Calculations on ZrSnPtSe6 (space group P3m1, no. 156) (ε_biax = +3% in the (0001) plane, all other strains zero) with rVV10 yield a computed band gap of 0.00 eV.